Computed values

[HSE] MnFePtNi3 [P4mm], (110) surface, 7.4 Å film: density of states N(E) averaged over approximately E_F ± 0.2 eV = 0.236 states/eV per atom, spin polarization near E_F = -2.56 %, largest local magnetic moment (spin contribution) = 4.273 μ_B
[r²SCAN] A15 AuTa3, Lu substituting for Au (Lu_Au), 1 in 8: substitutional energy = 1.38 eV
[HSE] ZnNiPt2 [#139]: density of states N(E) averaged over approximately E_F ± 0.2 eV = 0.210 states/eV per atom, spin polarization near E_F = -2.64 %, largest local magnetic moment (spin contribution) = 1.336 μ_B
[r2SCAN+D3(BJ)] MoNbSSe3 [#25], neutral Se on the S site (Se_S), 24-atom cell: density of states N(E) averaged over approximately E_F ± 0.4 eV = 0.451 states/eV per atom
[r²SCAN] In5RbS8 [#12], As substituting for S (As_S) (site 2 of 4), 12.5% As: lattice constant a = 19.76 Å, cell length b = 3.862 Å, c-axis lattice parameter = 9.382 Å, ⟨d_NN⟩ (dopant site, 5-fold coordination) = 2.975 Å, relative change in volume per atom = 4.324 %
[MVS] AlCaSi [#109], (110) surface, 13.4 Å film: work function φ = 3.74 eV
[GGA-PBEsol] Cu3Ir [#129], (100) surface, 6.7 Å film: calculated VBM–CBM gap = 0.00 eV
[GGA-PBEsol] In3Pu [#221], neutral vacancy on the Pu sublattice (V_Pu), 32-atom cell: mean outward displacement of first-shell atoms from the defect site = -0.090 Å, maximum displacement of a host atom from its unrelaxed position = 0.090 Å